Computed values

Within DFT (r2SCAN), C₂NU₄ (space group R3̄m) (remark: the magnetic order is undecided) is found to have a net moment of 0.00 μB per atom.

Within DFT-PBE, ordered Ti₃Ga₀.₅Al₀.₅ (space group P6̄m2) is found to have a volume of 16.5 Å³ per atom.

Within the learned potential PET-OMATPES, at its own relaxed structure and not DFT's, HfCo2B2 (space group Fddd) is found to have a volume, as a learned potential alone relaxes it of 10.74 Å³ per atom, a formation energy, as a learned potential alone relaxes it of -0.448 eV per atom and an energy above rivals, as a learned potential alone relaxes it of 203 meV per atom.

Within DFT-PBE, AlKO₂ (space group Pna2₁) is found to have a density of 2.70 g/cm³, an energy above competing phases of -140 meV/atom and a cohesive energy of 5.18 eV/atom.